Al₂Cu(100) surface (space group C2/m), 13.4 Å film by EAM (force field) → surface energy 1.27 J/m²
GdVO₄ (gadolinium orthovanadate) (space group I4₁/amd), (110) face, 7.7 Å film by LAK (remark: doubtful: it includes the strain energy of another functional's geometry) → surface energy 0.97 J/m²
AuBe(001) surface (space group P2₁3), 9.3 Å film by PBE (remark: doubtful: it includes the strain energy of another functional's geometry) → surface energy 1.35 J/m²
Au₂O₃ (gold sesquioxide) (space group Fdd2), (010) face, 6.5 Å film by PET-OMAD-S (machine-learned potential) → surface energy 1.37 J/m²
Ag₂PdSn(100) surface (space group Pmmn), 7.0 Å film by r2SCAN → surface energy 0.85 J/m²
ThPd2H2 (space group P6/mmm), (11-20) surface, 4.6 Å film by MACE-MPA-0 (machine-learned potential) → surface energy 0.82 J/m²
GeSiCSn(112̄0) surface (space group R3m), 9.4 Å film by PBE → surface energy 1.04 J/m²
rock-salt rubidium fluoride(001) surface (space group Fm3̄m), 8.6 Å film by PBE → surface energy 0.15 J/m²
Sc₂PtZn(110) surface (space group Fm3̄m), 6.9 Å film by LDA (remark: doubtful: it includes the strain energy of another functional's geometry) → surface energy 1.49 J/m²
Ti₃GaAl₂(001) surface (space group P2/m), 20.8 Å film by WC (remark: doubtful: it includes the strain energy of another functional's geometry) → surface energy 1.88 J/m²
TiNbGe₄(110) surface (space group F222), 4.3 Å film by LDA (remark: doubtful: it includes the strain energy of another functional's geometry) → surface energy 1.56 J/m²
Cu (copper), (110) face, 8.8 Å film by PBE+D3(BJ) (remark: doubtful: it includes the strain energy of another functional's geometry) → surface energy 2.46 J/m²; vs measured: Cu (Fm-3m): mean surface energy = 1.67 J/m² (solid-vapour, used for boundary data at 1065 C)